DFT results

* amorphous InGaZnO4, Zn atom (bonded to 4 O; 3.85 Å from the defect) at an O vacancy holding two H (charge 0; as two H on metals; the missing O was bonded to 2 In, 1 Ga and 1 Zn; nearest metals In at 2.1 Å, Zn at 2.2 Å, Ga at 2.3 Å, In at 2.6 Å and Zn at 3.0 Å): LAK on r²SCAN geometries (remark: such values missed their lab check; a learned potential made the glass; the sign means little, as η is near 1) quadrupole coupling C_Q of ⁶⁷Zn -22.3 MHz